DFT results

| formula | space group | case | functional | remark | result |
|---|---|---|---|---|---|
| monoclinic ZrO2 | - | carbon dopant on an oxygen site neighboring a germanium dopant on a zirconium site | r²SCAN | the host may rearrange around C_O–Ge_Zr(+6); C_O–Ge_Zr(+6) may not be converged | metastable transition level above valence band (+6/+5) 2.10 eV |
| CrO2F2 | #14 | (100) face, F termination above F and Cr, from the bulk band edges | r2SCAN+rVV10 | - | ionization energy 8.92 eV |
| SrBa3F8 | #139 | (112) face, F termination above 3 F, from the bulk band edges | HSE | - | electron affinity 0.25 eV |
| GeSiSe3 | #12 | arsenic dopant on a germanium site, optimal growth conditions for forming the defect | r2SCAN+rVV10 with HSE06 band edges | - | formation energy with Fermi level in mid gap 1.08 eV |
| GeSi3 | #115 | arsenic dopant on a germanium site | r2SCAN with HSE06 band edges | - | unpaired electrons (charge +1) 0.00; unpaired electrons (charge 0) 1 |
| Li2Sn(OH)6·2H2O | #14 | - | r2SCAN+rVV10 | - | layer ionisation energy 6.49 eV; layer electron affinity 1.56 eV; layer thickness between outermost nuclei 4.16 Å; layer spacing in the crystal 5.14 Å; shortest contact between layers 1.81 Å |
| NbLuO4 | #13 | cobalt dopant on a niobium site | r2SCAN with HSE06 band edges | further charges may be stable | transition level above valence band (-2/-3) 3.45 eV; transition level below conduction band (-2/-3) 1.52 eV |
| GaAl2P3 | Cc | interstitial P | r2SCAN with HSE06 band edges | - | transition level above valence band (+1/0) 1.18 eV; transition level below conduction band (+1/0) 1.11 eV; transition level above valence band (0/-1) 1.26 eV; transition level below conduction band (0/-1) 1.03 eV |
| La5O2NS4 | #12 | oxygen vacancy, lattice site 4i, frac. coords [0.5, 0, 0.09] | r2SCAN with HSE06 band edges | further charges may be stable | zero phonon line (hole capture at charge +1) 1.33 eV; relaxation energy (hole capture at charge +1) 0.58 eV; mean phonon energy (hole capture at charge +1) 34 meV; lower bound on the Huang Rhys factor (hole capture at charge +1) 17.2; classical barrier to nonradiative capture (hole capture at charge +1) 0.24 eV; emission peak if radiative (hole capture at charge +1) 0.75 eV |
| Fe3Ir8 | C2/m | (31-2) surface, ending in Fe3Ir8 over Fe3Ir8 | r²SCAN | - | moment within spheres of topmost atoms (Fe) 3.35 μB |
| CuYCaTeSe2 | #63 | fluorine dopant on a selenium site | DD-RSH-CAM | - | transition level above valence band (+1/0) 1.70 eV; transition level below conduction band (+1/0) 0.04 eV |
| AgRb2Cl3 | #62 | (101) face, Ag termination above 2 Cl, from the bulk band edges | HSE | - | ionization energy 6.95 eV |
| Re2Se3S | #2 | - | r2SCAN+rVV10 | - | formation energy -0.52 eV/atom |
| 2H-WSe2 | - | nitrogen interstitial | DD-RSH-CAM | - | zero phonon line (hole capture at charge -1) 0.78 eV; relaxation energy (hole capture at charge -1) 0.09 eV; mean phonon energy (hole capture at charge -1) 30 meV; lower bound on the Huang Rhys factor (hole capture at charge -1) 3.1; classical barrier to nonradiative capture (hole capture at charge -1) 1.22 eV; emission peak if radiative (hole capture at charge -1) 0.68 eV |
| CoFe5 | #65 | (010) face, 2 Fe termination above FeCo | r²SCAN | - | surface energy 2.60 J/m2 |
| VTa2F12 | #2 | (011) face, F termination above F and F | r2SCAN+U+rVV10 | - | surface energy 0.45 J/m2 |
| MgO | Fm-3m | Li on Mg's site next to N on O's site | HSE | shallow levels aren't counted | highest stable charge 3 e; lowest stable charge -2 e |
| LiNbO3-type TiMgO3 | - | cobalt dopant on a magnesium site | HSE | - | transition level above valence band (0/-1) 4.67 eV; transition level below conduction band (0/-1) 0.44 eV |
| IrCoCa3O6 | #167 | (01-12) face, O termination above Ca, from the bulk band edges | HSE | - | electron affinity 4.02 eV |
| tetragonal NbLaO4 | - | nitrogen dopant on an oxygen site | r2SCAN with HSE06 band edges | further charges may be stable | zero phonon line (electron capture at charge 0) 3.67 eV; relaxation energy (electron capture at charge 0) 1.12 eV; mean phonon energy (electron capture at charge 0) 57 meV; lower bound on the Huang Rhys factor (electron capture at charge 0) 19.6; classical barrier to nonradiative capture (electron capture at charge 0) 1.45 eV; emission peak if radiative (electron capture at charge 0) 2.55 eV |
| VNb4Si3 | #140 | (110) face, 2 Nb termination above Si and, on the other side, V2Si2 termination above 2 Nb | r²SCAN | - | mean surface energy 2.62 J/m²; mean tensile surface stress averaged over directions 2.1 N/m |
| SnAuY | #186 | (10-10) face, AuSn termination above 2 Y | r²SCAN | - | outer atoms move out from slab middle (Au) -0.19 Å; outer atoms move out from slab middle (Sn) 0.13 Å |
| CdMgO2 | #166 | indium dopant on a cadmium site | r2SCAN with HSE06 band edges | - | transition level above valence band (+1/0) 2.92 eV; transition level below conduction band (+1/0) 0.02 eV |
| ZnCdSe2 | #62 | (015) face, Zn termination above Se, from the bulk band edges | HSE | - | electron affinity 4.12 eV |